First-principles data

An I atom (in HISi; bonded to Si, and to Ru of the surface) of reacted SiH2I2 (split into HISi (on O and Ru), H (on Ru) and I (on Ru)) on Ru(0001)-(2×2) with 0.25 ML of O in hcp sites (adsorbed at a surface density of 0.99 × 10¹⁴ per cm²) was studied in RPBE ΔSCF on r2SCAN+rVV10 geometries (remark: not checked against measurements; other products may be lower), where its I 3d5/2 binding energy plus the adsorbate-free surface's work function minus the 3d5/2 binding energy of I bonded to Si in gaseous SiH₂I₂ equals -2.11 eV. An I atom (bonded to Hf) of intact adsorbed HfI4 on bare α-Al₂O₃ (0001) substrate (adsorbed at a surface density of 0.73 × 10¹⁴ per cm²) was studied in HSE06 ΔSCF on r2SCAN+rVV10 geometries (remark: not checked against measurements; at best metastable, as a reacted form is lower), where its ΔBE(I 3d5/2) vs. I bonded to Hf in HfI₄(g) equals -2.47 eV. An I atom (bonded to Ti; one of 4 alike) of intact adsorbed TiI4 on hydroxylated α-cristobalite SiO₂(101) (single silanols, 4.9 OH/nm²) (adsorbed at a surface density of 0.61 × 10¹⁴ per cm²) was studied in PBEsol ΔSCF on r2SCAN+rVV10 geometries (remark: not checked against measurements), where its core-level I 3d5/2 binding-energy shift (relative to I bonded to Ti in gaseous titanium tetraiodide) equals -1.04 eV. Within PBEsol ΔSCF on r2SCAN+rVV10 geometries, an I atom (in ISi; bonded to Si) of reacted SiI4 (split into ISi (on Ru) and 3 × I (on Ru)) on bare RuAl(110) (coverage 1.00 per nm²) (remark: not checked against measurements; other products may be lower; a charge-transfer final state, so the main line may lie higher) is found to have an I 3d5/2 binding energy plus the adsorbate-free surface's work function minus the 3d5/2 binding energy of I bonded to Si in gaseous SiI₄ of -2.05 eV. Within PBEsol ΔSCF on r2SCAN+rVV10 geometries, an I atom (bonded to Hf) of intact adsorbed HfI4 on hydroxylated monoclinic HfO₂ (1̄11) facet with 2.3 terminal OH and 2.3 μ-OH groups per nm² (adsorbed at a surface density of 0.76 × 10¹⁴ per cm²) (remark: not checked against measurements; at best metastable, as a reacted form is lower; a bond of the surface opens) is found to have a ΔBE(I 3d5/2) vs. I bonded to Hf in HfI₄(g) of -1.52 eV. An I atom (bonded to Si) of intact adsorbed SiH2I2 on p(2×2) asymmetric-dimer reconstruction of clean Si(100) (adsorbed at a surface density of 0.85 × 10¹⁴ per cm²) was studied in PBEsol ΔSCF on r2SCAN+rVV10 geometries (remark: not checked against measurements; at best metastable, as a reacted form is lower), where its ΔBE(I 3d5/2) vs. I bonded to Si in SiH₂I₂(g) equals -1.16 eV. An I atom (bonded to 3 Ir of the surface) of reacted HfI4 (split into HfI3 (on Ir) and I (on Ir)) on pristine Ir(111) (adsorbed at a surface density of 0.98 × 10¹⁴ per cm²) was studied in r2SCAN ΔSCF on r2SCAN+rVV10 geometries (remark: not checked against measurements; other products may be lower), where its I 3d5/2 binding energy plus the adsorbate-free surface's work function minus the 3d5/2 binding energy of I bonded to Hf in gaseous HfI₄ equals -0.92 eV, its initial-state I 3d5/2 chemical shift referenced to Hf-bonded I in the free HfI₄ molecule, after adding the surface's pre-adsorption work function equals 1.98 eV and its I 3d5/2 final-state shift (screening part only) vs. Hf-bonded I in HfI₄(g), after adding the adsorbate-free surface work function equals -2.90 eV. Within r2SCAN ΔSCF on r2SCAN+rVV10 geometries, an I atom (bonded to Si, and to Ga of the surface) of intact adsorbed SiH2I2 on bare a-InGaZnO₄ (adsorbed at a surface density of 0.86 × 10¹⁴ per cm²) (remark: not checked against measurements; one small patch, and a learned potential made the glass; at best metastable, as a reacted form is lower) is found to have a ΔBE(I 3d5/2) vs. I bonded to Si in SiH₂I₂(g) of -1.12 eV, an initial-state component of the I 3d5/2 binding energy shift with respect to I bound to Si in gaseous SiH₂I₂ of 0.42 eV and an I 3d5/2 core-level shift minus its initial-state part, relative to I bonded to Si in gas-phase SiH₂I₂ of -1.54 eV. An I atom (bonded to Si of the surface) of reacted SiH2I2 (split into SiH2 (on Ni and Si), I (on Ni) and I (on Si)) on clean NiSi(010) surface (indexed in Pnma with b as the shortest axis) (adsorbed at a surface density of 0.89 × 10¹⁴ per cm²) was studied in PBEsol ΔSCF on r2SCAN+rVV10 geometries (remark: not checked against measurements; the thin slab distorts; the surface is metastable, as it has a lower form; other products may be lower), where its I 3d5/2 binding energy plus the adsorbate-free surface's work function minus the 3d5/2 binding energy of I bonded to Si in gaseous SiH₂I₂ equals -2.64 eV. An I atom (in H2ISi; bonded to Si, and to 3 Cu of the surface) of reacted SiH2I2 (split into H2ISi (on Cu) and I (on Cu)) on pristine Cu(111) (adsorbed at a surface density of 1.14 × 10¹⁴ per cm²) was studied in RPBE ΔSCF on r2SCAN+rVV10 geometries (remark: not checked against measurements; other products may be lower), where its I 3d5/2 binding energy plus the adsorbate-free surface's work function minus the 3d5/2 binding energy of I bonded to Si in gaseous SiH₂I₂ equals -2.12 eV. Within HSE06 ΔSCF on r2SCAN+rVV10 geometries, an I atom (in H2ISi; bonded to Si) of the adsorbed product of the step N-H* + SiH2I2 → N-SiH2I* + HI on NH₂/NH-terminated β-Si₃N₄(0001) with 6.0 NH₂ nm⁻² and 6.0 NH nm⁻² (adsorbed at a surface density of 0.67 × 10¹⁴ per cm²) (remark: not checked against measurements; the product may have lower forms) is found to have a ΔBE(I 3d5/2) vs. I bonded to Si in SiH₂I₂(g) of -2.15 eV. An I atom (bonded to Hf, and to Mo of the surface) of intact adsorbed HfI4 on half-monolayer (2×1) phase of O in triply coordinated sites on Mo(110) (adsorbed at a surface density of 0.89 × 10¹⁴ per cm²) was studied in PBEsol ΔSCF on r2SCAN+rVV10 geometries (remark: not checked against measurements), where its I 3d5/2 binding energy plus the adsorbate-free surface's work function minus the 3d5/2 binding energy of I bonded to Hf in gaseous HfI₄ equals -1.45 eV.